compound	space group	functional	result
Sr3B6O11(OH)2	P-1	r2SCAN meta-GGA	electron density of states mass 0.62 m_e; effective density of conduction states at 300 K 1.2e+19 per cm³; distance to the next conduction band 0.52 eV; hole mass 9.5 m_e; hole density of states mass 12 m_e; effective density of valence states at 300 K 1e+21 per cm³
Rb7O2I3	Cmmm	r2SCAN+rVV10	electron density of states mass 0.34 m_e; effective density of conduction states at 300 K 5e+18 per cm³; distance to the next conduction band 0.53 eV; hole mass 1.5 m_e; hole density of states mass 3.3 m_e; effective density of valence states at 300 K 1.5e+20 per cm³
intermetallic CsKNaBi	P3̄m1, No. 164	r2SCAN+rVV10	electron density of states mass 0.13 m_e; effective density of conduction states at 300 K 1.2e+18 per cm³; distance to the next conduction band 1.66 eV; hole mass 2.3 m_e; hole density of states mass 3.6 m_e; effective density of valence states at 300 K 1.7e+20 per cm³
MoPbP₂O₈	C2/c, No. 15	r2SCAN+U	electron density of states mass 8.6 m_e; effective density of conduction states at 300 K 6.3e+20 per cm³; distance to the next conduction band of its spin 0.00 eV; hole mass 7.6 m_e; hole density of states mass 9.9 m_e; effective density of valence states at 300 K 7.8e+20 per cm³